DFT results

crystal; space group; method; volume [Å³/atom]
Hf2Ga2N; P1; r²SCAN; 15.1